Calculated properties

Crystal	Symmetry	System	Method	Lattice constant a [Å]	c lattice constant [Å]	ρ_calc [g/cc]	Mean nearest-neighbour distance [Å]	Average Sr-site bond length (12 nearest neighbors) [Å]
tetragonal Sr₂TiSnO₆	P4/mmm	at 4 GPa	DFT-PBEsol	5.581	3.963	5.889	2.114	2.795